DFT results

SnZrS2Te2 (Cm) | r2SCAN+D3(BJ) | formation energy -0.86 eV/atom
BiTiTe2 (P-6m2) | r2SCAN meta-GGA | lowest optical phonon at the zone centre (negative if imaginary) 34.68 cm⁻¹
Cu6Tl2Se3S (Cm) | PET-OMat-S (machine-learned potential) | volume 19.6 Å³/atom
Ti2ZnGa (I4/mmm) | WC+SOC | density of states within about 0.2 eV of the Fermi level 0.905 states/eV per atom | mean Fermi velocity 3.002 10⁵ m/s
BaKSb (P63/mmc) | DFT-LDA | elastic constant C44 17.70 GPa | Poisson's ratio (Hill average) 0.260 | longitudinal speed of sound in a polycrystal 3.276 km/s | transverse speed of sound in a polycrystal 1.865 km/s | elastic Debye temperature 186.9 K
W3Nb5 (P4/mmm) | r2SCAN+SOC | volume 17.1 Å³/atom
Cu5Ca (F-43m) | SOGGA | volume 13.9 Å³/atom
MoW2 (Cmmm) | HSE06 hybrid DFT | volume 15.7 Å³/atom
HgAg2GeS2Te2 (Fmm2) | PET-OMAD-S (machine-learned potential) | lowest optical phonon at the zone centre (negative if imaginary) 12.54 cm⁻¹
Sr2Ba2AsSbI2 (P2/m), cell parameters taken from Ba2Sr2AsSbBr2 | r2SCAN meta-GGA | lowest optical phonon at the zone centre (negative if imaginary) 38.13 cm⁻¹
Zn4Hg4Se7S (P1) | r2SCAN meta-GGA | formation energy -0.55 eV/atom
GaCsRbF5 (Pmmm) | r2SCAN meta-GGA | theoretical band gap 6.60 eV